Computed values

compound & symmetry & method & theoretical band gap [eV] \\
\hline
BaLuPt2 & Pmn21 & r2SCAN meta-GGA & 0.0 \\
cubic strontium zirconium oxide & Pm$\bar{3}$m & HSE06 hybrid DFT & 4.9 \\
triclinic Re4 Se5 Te3 & P1 & HSE06 hybrid DFT & 1.4 \\
ThCuAsO & P4/nmm & HSE06+D3 & 0.0 \\